Computed values

When Al3NPAs (P3m1, no. 156) is calculated with vdW-DF2, the cell volume per atom is 18.9 Å³/atom. When AlInSc2N4 (P3m1, no. 156) (under an applied pressure of 12 GPa) is calculated with PET-OMAD-S (machine-learned potential), the cell volume per atom is 12.0 Å³/atom. We ran DFT (r2SCAN) on FeAl2 (Fmmm) (remark: doubtful) and found that its cell volume per atom is 15.3 Å³/atom. We ran hybrid DFT (HSE06) on ZnCs2Cl5 (P4/mmm, no. 123) and found that its cell volume per atom is 33.1 Å³/atom.